DFT results

Pb5S4Se in I4/m, (110) surface, 13.3 Å film
functional: AM05
ionization potential (IP): 4.5 eV